Calculated properties

α-Al₂O₃, pair made of Ge on the Al site and Zn on the Al site (GeAl–ZnAl), charge +1, spin 1/2, about C1 symmetry, nucleus: O with 3 Al at 1.86 to 1.95 Å and 1 Zn at 1.92 Å, 3.93 Å from the atom with the most spin
functional: HSE06
¹⁷O principal hyperfine coupling constant (smallest in magnitude): 5.38 MHz
¹⁷O principal hyperfine coupling constant (middle by magnitude): 5.43 MHz
largest-magnitude principal value of the ¹⁷O hyperfine tensor: -79.9 MHz
A_iso^core(¹⁷O): 23.7 MHz

non-crystalline HfO₂ with 6.7 F atoms per square nanometre, ligand transfer F* + Sn(acac)2 → acac* + SnF(acac), which hands acac to a top Hf atom (originally bonded to 5 F and 1 O), 1.19 nm² cell
functional: RPBE//r²SCAN+rVV10
remark: not checked against measurements; one patch of a glass that a learned potential made; the surface is metastable, as it has a lower form
adsorption energy of the reactant in the initial state, negative when bound: -0.31 eV
energy of reaction between the separated reactants and the separated products: -0.42 eV
energy change from the separated reactants to the products as adsorbed, desorption not included: 0.81 eV
energy change on desorption of the gaseous product: -1.23 eV